EuPdP in P63/mmc was studied in MACE-MPA-0 (machine-learned potential), where its V/N equals 20.8 Å3/atom.
Within PET-OMat-S (machine-learned potential), CaSn2Te3 in Immm is found to have a V/N of 33.2 Å3/atom.
Within SevenNet-l3i5 (machine-learned potential), BaGe7As3P9 in P1 is found to have a V/N of 23.1 Å3/atom.
Within DFT-PBEsol, La2AsBi in C2/m is found to have a V/N of 31.9 Å3/atom.